Computed values

wurtzite GaN (P63mc), Mg on Ga's site next to a vacancy of N, charge +1, spin 1/2, about Cs symmetry, nucleus: Ga with 4 N at 1.93 to 1.98 Å, 3.06 Å from the atom with the most spin, mean of 2 alike, the lower in isotropic coupling's size of 2 such by HSE06 (remark: this charge is never the stable one; rough, as it's sensitive to the k-mesh; the isotropic part lacks core polarization) → isotropic hyperfine parameter a(⁶⁹Ga) 21.2 MHz, ⁶⁹Ga anisotropic hyperfine parameter b (A∥ = a + 2b) 1.75 MHz